DFT results

## alpha-SrSiO3 in C2/c
r²SCAN+rVV10 results
enthalpy of formation: -3.31 eV atom⁻¹
lab value: formation enthalpy = -1633.9 kJ/mol (298 K)

## Sr4SnO6 in Cmce
r2SCAN results
enthalpy of formation: -2.72 eV atom⁻¹

## rhombohedral Li2AcCu9 in R-3m
r2SCAN results
enthalpy of formation: -0.05 eV atom⁻¹

## cubic Ca3Bi4 in I-43d
r²SCAN+rVV10 results
enthalpy of formation: -0.60 eV atom⁻¹

## monoclinic CsBi4Se7 in C2/m
r2SCAN results
enthalpy of formation: -0.58 eV atom⁻¹

## orthorhombic BaY2MgO5 in Pnma
r²SCAN+rVV10 results
enthalpy of formation: -3.50 eV atom⁻¹

## Zn7Pt(O2)8 in P-1, no spin
r2SCAN results
enthalpy of formation: -0.73 eV atom⁻¹

## orthorhombic Ba3Au3Zn2 in Cmcm
r2SCAN results
enthalpy of formation: -0.61 eV atom⁻¹

## monoclinic Tl2TiS3 in C2/c
r²SCAN+rVV10 results
enthalpy of formation: -0.98 eV atom⁻¹

## hexagonal YGaO3 in P63cm
r2SCAN results
enthalpy of formation: -2.99 eV atom⁻¹

## hexagonal Na3Ca3AlSb4 in P63mc
HSE06+D3 results
enthalpy of formation: -0.85 eV atom⁻¹

## monoclinic Zn2GeSiN4 in P21
r2SCAN results
enthalpy of formation: -0.65 eV atom⁻¹